{"compound": "CH₃I* → CH₃* + I* on Ni/Si-terminated NiSi(111)", "method": "harmonic transition-state theory on rev-vdW-DF2", "remark": "this method missed its lab check on barriers", "200 °C forward rate constant, log10(k/s⁻¹)": 6.0, "300 °C forward rate constant, log10(k/s⁻¹)": 7.1, "400 °C forward rate constant, log10(k/s⁻¹)": 7.9, "log10 of the reverse rate constant in s⁻¹ at 300 °C, per site at unit coverages": -11.4, "log10 of the fraction of gas-phase collisions with the surface that lead to reaction at 300 °C": -2.8}
{"compound": "formation of MoO(SiH₂ClO)ClF₂ from MoO₂F₂ and SiH₂Cl₂ via gas-phase addition", "method": "r2SCAN-D4//ωB97X-D3(BJ)", "remark": "not checked against measurements", "activation enthalpy at 298 K relative to the separated reactants on the singlet surface [kJ/mol]": 44.0}
{"compound": "the gas-phase reaction AgEt → AgH + C2H4", "method": "PBE0-D3(BJ)", "absolute value of the TS imaginary frequency [1/cm]": 1341, "dTS(C-H), breaking bond [Å]": 1.654, "dTS(Ag-C), breaking bond [Å]": 2.241, "forming Ag-H bond length in the transition state [Å]": 1.830}
{"compound": "diamond (C)", "system": "V_C–V_C complex, lowest-energy structure taken separately for each charge", "method": "r²SCAN", "charge-state -2 relaxation volume, Fermi level pinned to the valence band edge [Å^3]": -0.1, "V_rel (q = -2, EF = CBM) [Å^3]": -1.8, "gradient of formation energy against tensile biaxial strain, (001) plane, charge -2, p-type limit (EF at VBM) [meV/%]": 6, "strain derivative of the defect formation energy for uniaxial stress along [110] (tensile strain positive), charge state -2, EF at the VBM, minimum over defect orientations [meV/%]": -12, "max. dE_f/dε over orientations (uniaxial stress ∥ [110], tensile ε > 0, q = -2, EF = E_VBM) [meV/%]": 18}
{"compound": "hydrogen-covered silicon (001) 2×1 surface", "system": "reaction Ge2H6(g) + H* → GeH3* + GeH4(g) (exchange with a surface group; the molecule's Ge atom gives one of its own H atoms to the leaving group, and takes the surface's) at a surface Ge atom next to Ge, 2.36 nm² simulation cell", "method": "transition-state theory on ωB97M-V//r2SCAN+rVV10 with a CCSD(T) cluster correction", "remark": "not checked against measurements", "log10 of the gas-surface reaction rate in s⁻¹ per free site at a reactant gas pressure of 1 Torr and 400 °C": -7.1, "log10 of the gas-surface reaction rate in s⁻¹ per free site at a reactant gas pressure of 1 Torr and 600 °C": -4.7, "log10 of the gas-surface reaction rate in s⁻¹ per free site at a reactant gas pressure of 1 Torr and 800 °C": -3.1, "log10 of the gas-surface reaction rate in s⁻¹ per free site at a reactant gas pressure of 1 Torr and 1000 °C": -2.0, "log10 k_ads→TS (k in s⁻¹) at 400 °C": 0.5, "log10 k_ads→TS (k in s⁻¹) at 600 °C": 3.6}
{"compound": "fluorinated β-phase Ga₂O₃(010) with 11.6 F per square nanometre", "system": "reaction Ga(CH3COO)* + 2 F* → Ga vacancy + GaF2(CH3COO)(g) at a top Ga atom (originally bonded to 3 F and 2 O), in-plane supercell area: 1.37 nm2", "method": "ωB97M-V//r2SCAN+rVV10", "remark": "not checked against measurements; the surface is metastable, as it has a lower form", "ΔE_des of the etch product [eV]": 5.53}
{"compound": "CH₃C(CH)(CH₃)NH₂(ads) → CH₃C(CH)CH₃(ads) + NH₂(ads) on Cu(111)", "method": "harmonic transition-state theory on r2SCAN+rVV10//rev-vdW-DF2", "remark": "the same calculation in rev-vdW-DF2 missed its lab check on barriers", "200 °C forward rate constant, log10(k/s⁻¹)": 1.8, "300 °C forward rate constant, log10(k/s⁻¹)": 3.9, "400 °C forward rate constant, log10(k/s⁻¹)": 5.4, "log10 of the reverse rate constant in s⁻¹ at 300 °C, per site at unit coverages": 2.3}
{"compound": "aqueous Ge(OH)₂F-OGe(OH)₃ + HCl reaction (Ge–O cleavage, GeO₂ cluster model)", "system": "1 M pre-complexed etchant, +3 explicit H2O, associative route", "method": "r2SCAN-D4/SMD//B3LYP-D4", "remark": "this method missed its lab check", "ΔG(separated reactants → reactant complex) at 25 °C [kJ/mol]": 4.2, "Gibbs free energy of the first transition state (Ge-Cl bond formation) relative to the separated reactants at 25 °C [kJ/mol]": 9.0, "G(first intermediate, adduct) − G(separated reactants) at 25 °C [kJ/mol]": -3.6, "Gibbs free energy of the second transition state (H transfer) relative to the separated reactants at 25 °C [kJ/mol]": 4.3, "relative free energy at 25 °C of the adduct formed as the second intermediate, with the sum of the isolated reactants set to zero [kJ/mol]": 6.4, "relative Gibbs energy of TS3 (Ge-O scission, 25 °C, separated reactants = 0) [kJ/mol]": 27.6}